Calculated properties

At the r2SCAN+rVV10 level, a neutral S vacancy in Sc2Zr3S9 in R-3m shows a change in net magnetic moment per vacancy of 0.00 μB.
At the DFT (r2SCAN) level, a neutral N vacancy in CrHf2N4 in P63/mmc shows a change in net magnetic moment per vacancy of 3.74 μB.
At the DFT (r2SCAN) level, a V(Ti) (q = 0) center in Zn4TiMo3O12 in Cm shows a change in net magnetic moment per vacancy of 2 μB.
According to DFT (r2SCAN), a V(N) (q = 0) center in Y6N5F in C2/m has a change in net magnetic moment per vacancy of 0.00 μB.
According to r2SCAN+rVV10, a V(S) (q = 0) center in Ca7Ge2S6 in R-3m has a change in net magnetic moment per vacancy of 0.00 μB.
At the DFT (r2SCAN) level, a neutral N vacancy in MgScHfN3 in P3112 shows a change in net magnetic moment per vacancy of 0.00 μB.
At the DFT (r2SCAN) level, a neutral Ca vacancy in Ca2Ir2Sn in C2/c shows a change in net magnetic moment per vacancy of 0.00 μB.
According to DFT (r2SCAN), a V(O) (q = 0) center in Ag15Cd4O20 in R3 has a change in net magnetic moment per vacancy of 0.00 μB.
At the r2SCAN+rVV10 level, a V(Te) (q = 0) center in Nd3SiTe2 in Immm (remark: 4f moments left out) shows a change in net magnetic moment per vacancy of 0.00 μB.
At the DFT (r2SCAN) level, a V(La) (q = 0) center in C15 LaPt2 in Fd-3m shows a change in net magnetic moment per vacancy of 0.00 μB.
At the DFT (r2SCAN) level, a V(N) (q = 0) center in Ga7BN8 in Cm shows a change in net magnetic moment per vacancy of 1 μB.
According to DFT (r2SCAN), a V(N) (q = 0) center in beryllium silicon nitride (BeSiN2) in Pca21 has a change in net magnetic moment per vacancy of 1 μB.
According to DFT (r2SCAN), a neutral O vacancy in SbB4As3O16 in R3 has a change in net magnetic moment per vacancy of 0.00 μB.
According to r2SCAN+D4, a V(Se) (q = 0) center in PtAuSe4 in P2/m has a change in net magnetic moment per vacancy of 0.00 μB.
At the DFT (r2SCAN) level, a neutral Ca vacancy in SrCa2B12O21 in Pm shows a change in net magnetic moment per vacancy of 2 μB.
At the r2SCAN+rVV10 level, a V(Ba) (q = 0) center in Ba10CuB5N12 in Imma (remark: unsure) shows a change in net magnetic moment per vacancy of 0.00 μB.